DFT (r2SCAN) run on Y4Ru2Pd [R-3m] finished: N(EF) = 0.42 per eV per atom
DFT (r2SCAN) run on Y4Ru3Ag [P4/mmm] finished: Y–Ru nearest-neighbor distance = 2.94 angstrom, Y–Ag nearest-neighbor distance = 3.02 angstrom
DFT (r2SCAN) run on LaYMg2 [P4/mmm] finished: ħω_p = 2.63 eV, root-mean-square Fermi velocity = 2.99 ×10⁵ m/s, electrical resistivity times electron MFP = 23.5 ×10⁻¹⁶ Ω m², smallest principal plasma frequency = 2.58 eV, highest plasma frequency ωp in any direction = 2.72 eV, ρλ along the most favorable axis = 19.7 ×10⁻¹⁶ Ω m²
DFT (r2SCAN) run on YRh2 [P63/mmc] finished: Rh–Rh nearest-neighbor distance = 2.62 angstrom, Y–Rh nearest-neighbor distance = 3.09 angstrom